Calculated properties

## C dangling bond (backed by three Si) with added F near the interface of nitrided SiO2 on the polar faces of 4H-SiC, 1.0 Å into the 4H-SiC from interface 2, the C face, (000-1), of 4H-SiC against nitrided SiO2
HISS results
remark: one site in one model; shallow levels aren't counted; a lower structure may be missing
stable charge across the gap of 4H-SiC: 0.00 e